{"compound": "Au4K4SeS7", "space_group": "Imm2", "method": "PBEsol+D3", "remark": "doubtful: it includes the strain energy of another functional's geometry", "E_f [eV/atom]": -0.6}
{"compound": "AlCoRhRu", "space_group": "P3m1", "system": "Al_Ru^{0}, calculated in a cell of 36 atoms", "method": "PBEsol", "average nearest-neighbor outward relaxation at the defect site [Å]": 0.034, "maximum displacement of a host atom from its unrelaxed position [Å]": 0.071}
{"compound": "Fe2Si3Ge5As3P5", "space_group": "P1", "method": "PET-OMat-S (machine-learned potential)", "E_f [eV/atom]": -0.1}
{"compound": "1T-HfTe2", "space_group": "P-3m1", "system": "Sb substituting for Hf, 1 in 9", "method": "LDA", "remark": "doubtful: it includes the strain energy of another functional's geometry", "substitutional energy [eV]": 2.6}
{"compound": "CaAlSiH", "space_group": "P3m1", "system": "(11-20) surface, 4.1 Å film", "method": "LDA", "electron affinity χ [eV]": 3.7}
{"compound": "Sc2SiTe", "space_group": "R-3m", "system": "P_Si, 1/7 substitution", "method": "HSE06", "substitutional energy [eV]": -2.2}
{"compound": "InAs(001)", "space_group": "P42/mnm", "system": "8.6 Å slab", "method": "PBEsol", "IP [eV]": 5.1, "measured": "InAs (F-43m): ionisation energy 5.3 eV (photoemission threshold)"}
{"compound": "2H-TaSe2", "space_group": "P63/mmc", "method": "LDA", "DOS within ~0.4 eV of EF [states/eV per atom]": 0.673}
{"compound": "HfNbSn2S8", "system": "neutral S vacancy (site 5 of 8) in a sheet, 36-atom cell", "method": "r²SCAN+D3(BJ)-ATM", "DOS within ~0.4 eV of EF [states/eV per atom]": 0.254}
{"compound": "GaEu(001)", "space_group": "C2/m", "system": "5.2 Å slab", "method": "HSE06", "DOS within ~0.2 eV of EF [states/eV per atom]": 0.626, "DOS spin polarization near EF [%]": -25.72, "maximum local spin moment [μ_B]": 7.070}
{"compound": "zinc-blende GaN", "space_group": "F-43m", "system": "Mn_Ga, 1/16 substitution", "method": "PET-OMat-S (machine-learned potential)", "substitutional energy [eV]": 1.6}
{"compound": "GaIr3Y2", "space_group": "R-3m", "system": "V_Y^{0}, calculated in a cell of 24 atoms", "method": "HSE06", "remark": "doubtful: the average over energy may be far from the value at the Fermi level itself, and can even change the other way", "DOS within ~0.4 eV of EF [states/eV per atom]": 0.480}